Simulation summary

r2SCAN run on Sr3Ag2Sn (Cmmm) finished: rigidity modulus = 19.4 GPa, elastic modulus = 48.6 GPa, Poisson's ratio = 0.25, crystal density = 5.36 g cm⁻³, bulk modulus B = 32.7 GPa, Ranganathan–Ostoja-Starzewski anisotropy index = 0.14
r2SCAN+rVV10 run on Cs7TaO6 (Ibam) finished: EFG tensor eigenvalue Vzz for Ta = -8.86 ×10²¹ V/m², quadrupole asymmetry parameter for tantalum = 0.98, magnitude of CQ(Ta) = 679 MHz, highest zero-field quadrupole resonance frequency of the Ta nuclei = 130 MHz
r2SCAN run on LaMnNi2 (R-3m) finished: La 5d orbital occupancy per atom = 2.4, centre of gravity of the occupied La 5d states with respect to the Fermi energy = -2.24 eV, La 4f orbital occupancy per atom = 0.2, centre of gravity of the occupied La 4f states with respect to the Fermi energy = -1.75 eV, Mn 3d orbital occupancy per atom = 5.5, centre of gravity of the occupied Mn 3d states with respect to the Fermi energy = -3.05 eV
r2SCAN run on Y3Mg3Ag2Al (P-62m) finished: Y 4d PDOS at EF (states/eV/Y atom) = 1.08, Ag 4d PDOS at EF (states/eV/Ag atom) = 0.042, Al 3p PDOS at EF (states/eV/Al atom) = 0.74